First-principles data

Compound  Space group  Case  Theory  Remark  Direction-averaged residual resistivity per atomic percent in the dilute limit [μΩ cm per at.%]
Al3Nb  I4/mmm  Al on Nb's site, D022 structure  PBEsol + defect scattering theory  not checked against measurements; only the initial slope, as a whole at.% may add far less; may not be converged with the cell's size  225